DFT results

With HSE06, we obtain for Cs2CoP4O12 (P21/c) a sizes of the largest moments within atomic spheres (Co) of 2.66 μB.
With r²SCAN, we obtain for Y<sub>2</sub>RuIr<sub>3</sub>Ge<sub>4</sub> (#115) a reflectance (450 nm) of 46 %, a reflectance (550 nm) of 48 %, a reflectance (633 nm) of 51 % and a reflectance (650 nm) of 52 %.
Calculations on CsCl-type PdCu with r²SCAN yield a states at the Fermi level of 0.55 per eV per atom.
Calculations on Na4AlV3O8 (C2/m) with HSE06 yield a sizes of the largest moments within atomic spheres (V) of 1.54 μB.
Calculations on V<sub>6</sub>WFe<sub>5</sub> (#71) with r²SCAN yield a site moments (W) of 0.47 μB.
With r²SCAN, we obtain for SrPt<sub>4</sub>In<sub>6</sub> (#121) a resistivity times mean free path along worst axis of 32.6 ×10⁻¹⁶ Ω m².
Calculations on Ag2CrSe2F (Pmmn) with r²SCAN yield a log moment slope with log volume of 0.45 and a hydrostatic bulk modulus of 72.5 GPa.
Calculations on α-Si<sub>3</sub>N<sub>4</sub> with r²SCAN+SOC yield a valence spin splitting of 0.00 meV and a conduction spin splitting of 0.00 meV.